Computed values

- BiRb₃F₆ (space group R3̄): DFT-r2SCAN high-frequency dielectric constant ε_∞ (r2SCAN) 2.05
- FeCuLiF₆ (space group P4₂nm): r2SCAN+U degree of spin polarisation of a current flowing in the best direction 0.0 %, maximal altermagnetic spin-splitting energy 0.00 eV, mean altermagnetic band splitting 0.000 eV, energy by which the lowest altermagnetic ordering is favored over its best non-AM competitor -4.1 meV per magnetic atom
- PbZnYb (space group P6₃mc): DFT-r2SCAN formation energy -0.5 eV atom⁻¹
- BiYO₂Br₂ (space group P4/nmm): DFT-HSE06 computed electronic band gap 3.4 eV
- RbLaTa2O7 (space group P4/mmm): r2SCAN+rVV10 net magnetic moment μ 0.0 μB/atom
- In₂ZnLi₂S₅ (space group P1̄): DFT (LDA) formation energy -0.9 eV atom⁻¹
- K2IBr (space group Fm-3m): DFT-HSE06 computed electronic band gap 4.8 eV
- NbVF6 (space group P-1): r2SCAN+U formation energy -3.2 eV atom⁻¹
- InSr₂Cl₃F₂ (space group I4/mmm): DFT-r2SCAN mean atomic volume 25 Å³/atom
- βII-lithium cobalt silicate: r2SCAN+U density 3.38 g cm⁻³, decomposition energy (negative if stable) -31 meV/atom
- tantalum dioxyfluoride (space group P3₁21): DD-r2SCANH with spin-orbit coupling excess of the smallest direct bandgap over the fundamental bandgap at the DD-r2SCANH level 0.15 eV
- Ni₃Rb₂S₄ (space group Fmmm): DFT-r2SCAN mean atomic volume 22 Å³/atom
- Zn₅Sm (space group F4̄3m): r2SCAN+rVV10 density 7.72 g cm⁻³, decomposition energy (negative if stable) 222 meV/atom, N(E_F) 0.30 per eV per atom
- PtK₂As₂ (space group Cmmm): DFT-PBE net magnetic moment μ 0.0 μB/atom
- Ru₈Ca₄B₇ (space group Pm), spin-unpolarized: DFT-r2SCAN computed electronic band gap 0.0 eV
- Na2Mn2O(AsO4)2 (space group Cm): r2SCAN+U highest magnetic moment on any atom 3.16 μB, magnetization 0.00 T, energy by which FM order is favored over the best competing order -51 meV per magnetic atom
- Bi₂Pb₂Se₅ (space group P3̄m1): DFT-HSE06 computed electronic band gap 0.9 eV
- TcZnCu₂O₆ (space group P1): DFT-r2SCAN highest magnetic moment on any atom 0.57 μB, magnetization 0.11 T, magnitude of the spin polarization at the Fermi level 100 %
- Al₃Li₂Cs₂Cl₁₃ (space group P1): r2SCAN+rVV10 density 2.59 g cm⁻³, atomization energy per atom 3.71 eV atom⁻¹
- GdMn2PN (space group Cmcm): DFT-r2SCAN highest magnetic moment on any atom 6.94 μB, magnetization 0.00 T, magnitude of the spin polarization at the Fermi level 0.0 %, energy by which FM order is favored over the best competing order -138 meV per magnetic atom
- Al₂ReW (space group P4mm): DFT-r2SCAN density 12.01 g cm⁻³, decomposition energy (negative if stable) -15 meV/atom, atomization energy per atom 5.97 eV atom⁻¹, N(E_F) 0.21 per eV per atom
- Ca₃SeS₂ (space group P3̄m1): DFT-r2SCAN mean atomic volume 24 Å³/atom
- U₂CsSe₆ (space group Immm): DFT-r2SCAN formation energy -1.4 eV atom⁻¹
- potassium calcium fluoride (space group R3c): PBE0 formation energy -3.6 eV atom⁻¹
- CsCoBr3 (space group P63/mmc): DFT-PBE net magnetic moment μ 0.6 μB/atom
- ZnEu₂H₄Br₂ (space group C2): DFT-r2SCAN density 5.56 g cm⁻³, decomposition energy (negative if stable) 40 meV/atom, atomization energy per atom 2.99 eV atom⁻¹
- RuWTa₂ (space group Fm3̄m): DFT-r2SCAN net magnetic moment μ 0.0 μB/atom
- Ca2FeAlAsO3 (space group P4/nmm): DFT-r2SCAN density 4.44 g cm⁻³, decomposition energy (negative if stable) -15 meV/atom, atomization energy per atom 5.44 eV atom⁻¹, N(E_F) 0.09 per eV per atom
- Co₂Sr₂O₅ (space group Pbam): PBE+U formation energy -2.0 eV atom⁻¹
- (N3S4)(Br3) (space group Cmcm): r2SCAN+D4 net magnetic moment μ 0.0 μB/atom
- BiSnO2Br (space group P4/mmm): r2SCAN+rVV10 mean atomic volume 20 Å³/atom
- NiSrSbH (space group Pnma): DFT-r2SCAN formation energy -0.6 eV atom⁻¹